RPBE on r2SCAN geometries run on scandium trialuminide (Al3Sc) (Pm-3m), Bi solute, rich limits from the elemental reference phases or the onset of spontaneous vacancy formation, neglecting secondary compound phases (remark: the same calculation in r2SCAN missed its lab check) finished: equilibrium activation energy of diffusion by Al vacancies, from its most stable site (Al-rich) = 1.89 eV, equilibrium activation energy of diffusion by Al vacancies, from its most stable site (Sc-rich) = 1.31 eV
DFT (r2SCAN) run on niobium trialuminide (NbAl3) (I4/mmm), Cu solute, rich limits from the elemental reference phases or the onset of spontaneous vacancy formation, neglecting secondary compound phases (remark: this method missed its lab check) finished: equilibrium activation energy of diffusion by Al vacancies, from its most stable site (Nb-rich) = 3.50 eV, equilibrium activation energy of diffusion by Al vacancies, from its most stable site (Al-rich) = 4.23 eV
DFT (r2SCAN) run on copper dialuminide (CuAl2) (I4/mcm), Cd solute, rich limits from the elemental reference phases or the onset of spontaneous vacancy formation, neglecting secondary compound phases (remark: this method missed its lab check; this route is in doubt) finished: equilibrium activation energy of diffusion by Al vacancies, from its most stable site (Cu-rich) = 1.58 eV, equilibrium activation energy of diffusion by Al vacancies, from its most stable site (Al-rich) = 1.82 eV
PBEsol on r2SCAN geometries run on purple plague (AuAl2) (Fm-3m), Sb solute, rich limits from the elemental reference phases or the onset of spontaneous vacancy formation, neglecting secondary compound phases (remark: the same calculation in r2SCAN missed its lab check) finished: equilibrium activation energy of diffusion by Al vacancies, from its most stable site (Au-rich) = 1.78 eV, equilibrium activation energy of diffusion by Al vacancies, from its most stable site (Al-rich) = 3.00 eV
PBEsol on r2SCAN geometries run on platinum dialuminide (PtAl2) (Fm-3m), Ga solute, rich limits from the elemental reference phases or the onset of spontaneous vacancy formation, neglecting secondary compound phases (remark: the same calculation in r2SCAN missed its lab check) finished: equilibrium activation energy of diffusion by Al vacancies, from its most stable site (Pt-rich) = 2.10 eV, equilibrium activation energy of diffusion by Al vacancies, from its most stable site (Al-rich) = 4.28 eV
DFT (r2SCAN) run on RhAl (Pm-3m), dissolved V, rich limits set by the pure elements or spontaneous vacancies, ignoring other compounds (remark: this method missed its lab check) finished: equilibrium activation energy of diffusion by Al vacancies, from its most stable site (Rh-rich) = 2.81 eV, equilibrium activation energy of diffusion by Al vacancies, from its most stable site (Al-rich) = 6.08 eV